With r2SCAN+rVV10, we obtain for Si2CO6 [R-3] a calculated direct gap E_g^dir of 6.13 eV.
With r²SCAN, we obtain for BaAu3GaS4 [C2221] a calculated direct gap E_g^dir of 2.08 eV.
Calculations on Cd3IrO6 [P-31c] with HSE06 yield a calculated direct gap E_g^dir of 1.58 eV.
With HSE06, we obtain for LiInTh2N4 [Cmmm] a calculated direct gap E_g^dir of 0.90 eV.
Calculations on Rb8C2I3Br3 [R-3m] with HSE06 yield a calculated direct gap E_g^dir of 3.57 eV.
With HSE06, we obtain for BaMn2N2 [C2/c] a calculated direct gap E_g^dir of 1.81 eV.
With HSE06, we obtain for Zn3Be3Se4S2 [P1] a calculated direct gap E_g^dir of 3.87 eV.
Calculations on K8Sr2W4ReO20(AsO4) [P1] with HSE06 yield a calculated direct gap E_g^dir of 3.72 eV, a volumetric mass density of 3.90 g/cc and an E_hull (compound itself excluded from the hull) of 27 meV per atom.
With HSE06, we obtain for FeSc3O6 [Pna21] a calculated direct gap E_g^dir of 4.56 eV and a volumetric mass density of 3.99 g/cc.
With r2SCAN+U+rVV10, we obtain for CoSnF4 [P21/c] a calculated direct gap E_g^dir of 3.18 eV.
Calculations on BeAlBO4 [Pc] with r²SCAN yield a calculated direct gap E_g^dir of 6.89 eV.
With HSE06, we obtain for Cu2CrO5 [C2/c] a calculated direct gap E_g^dir of 2.61 eV and a volumetric mass density of 4.62 g/cc.
Calculations on SrB2O3(OH)2 [P2/c] with HSE06 yield a calculated direct gap E_g^dir of 6.91 eV.
With r²SCAN, we obtain for ZrIBr [P31m] a calculated direct gap E_g^dir of 0.70 eV and a calculated band gap with SOC of 0.56 eV.
Calculations on K2SrTc2O5F2 [P4/nmm] with HSE06 yield a calculated direct gap E_g^dir of 2.36 eV.
With HSE06, we obtain for Ag4TeO5 [C2/c] a calculated direct gap E_g^dir of 1.00 eV.